monoclinic SnGeSi2O8 [Pm, no. 6], -2.25% biaxial strain in the (100) plane by SevenNet-l3i5 (machine-learned potential) -> total energy per atom referenced to zero strain 12.83 meV/atom, mean in-plane stress σ∥ (positive = tensile) -9.676 GPa
cubic perovskite ZrBaO3, +2% biaxial strain in the (111) plane by rigid-ion Morse (force field) -> total energy per atom referenced to zero strain 10.97 meV/atom, mean in-plane stress σ∥ (positive = tensile) 5.824 GPa
Li2NiZrO4 [C2/m], -2.4% uniaxial strain along [010], other dimensions held by rigid-ion Morse (force field) -> total energy per atom referenced to zero strain 5.617 meV/atom, applied uniaxial stress (σ > 0 for tension) -7.512 GPa
trigonal ZnCd3S4 [P3m1, no. 156], +2.4% biaxial strain in the (0001) plane, other dimensions held by PET-OMAD-S (machine-learned potential) -> total energy per atom referenced to zero strain 10.86 meV/atom, mean in-plane stress σ∥ (positive = tensile) 2.953 GPa
trigonal Ge3N4 [P31c, no. 159], +3.6% uniaxial strain along [0001], other dimensions held by SevenNet-0 (machine-learned potential) -> total energy per atom referenced to zero strain 13.56 meV/atom, applied uniaxial stress (σ > 0 for tension) 9.203 GPa
trigonal Ga2NP [P3m1, no. 156], +3% biaxial strain in the (0001) plane, other dimensions held by DFT (PBEsol) -> total energy per atom referenced to zero strain 20.36 meV/atom, mean in-plane stress σ∥ (positive = tensile) 6.697 GPa
monoclinic Ni2CoFe [Cm, no. 8], +1% biaxial strain in the (001) plane by MEAM (force field) -> total energy per atom referenced to zero strain 1.971 meV/atom, mean in-plane stress σ∥ (positive = tensile) 2.765 GPa
monoclinic MoWN2 [Cc, no. 9], -3% biaxial strain in the (001) plane, other dimensions held by r2SCAN meta-GGA (remark: doubtful) -> total energy per atom referenced to zero strain 46.45 meV/atom
alpha-Ti [P6_3/mmc, no. 194], +2.4% biaxial strain in the (0001) plane, other dimensions held by PET-MAD-S 1.6 (machine-learned potential) -> total energy per atom referenced to zero strain 15.19 meV/atom, mean in-plane stress σ∥ (positive = tensile) 5.695 GPa
tetragonal AlIn6As7 [I-4m2, no. 119], -3% uniaxial strain along [110] by SevenNet-0 (machine-learned potential) -> total energy per atom referenced to zero strain 3.212 meV/atom, applied uniaxial stress (σ > 0 for tension) -1.127 GPa
rhombohedral Al2PAs [R3m, no. 160], -1.2% biaxial strain in the (11-20) plane by PBE+D3(BJ) -> total energy per atom referenced to zero strain 3.235 meV/atom, mean in-plane stress σ∥ (positive = tensile) -1.993 GPa
GeC [P3m1], -3% biaxial strain in the (0001) plane by SevenNet-l3i5+D3(BJ) (machine-learned potential) -> total energy per atom referenced to zero strain 32.87 meV/atom, mean in-plane stress σ∥ (positive = tensile) -15.72 GPa
Ba2ZrTiO6 [P4/mmm], +1.5% biaxial strain in the (001) plane by PET-OMAD-S+D3(BJ) (machine-learned potential) -> total energy per atom referenced to zero strain 6.519 meV/atom, mean in-plane stress σ∥ (positive = tensile) 5.052 GPa
orthorhombic Mo2TaZr2Hf [Imm2, no. 44], -1.5% biaxial strain in the (001) plane by SevenNet-l3i5 (machine-learned potential) -> total energy per atom referenced to zero strain 4.995 meV/atom, mean in-plane stress σ∥ (positive = tensile) -2.784 GPa
orthorhombic Ru2ReYSi2 [Cmmm, no. 65], +2% uniaxial strain along [100] by SevenNet-0 (machine-learned potential) -> total energy per atom referenced to zero strain 2.449 meV/atom, applied uniaxial stress (σ > 0 for tension) 2.357 GPa
rhombohedral HfZrPb2O6 [R3m, no. 160], +0.8% uniaxial strain along [0001] by PET-OMAD-S (machine-learned potential) -> total energy per atom referenced to zero strain 0.414 meV/atom, applied uniaxial stress (σ > 0 for tension) 1.181 GPa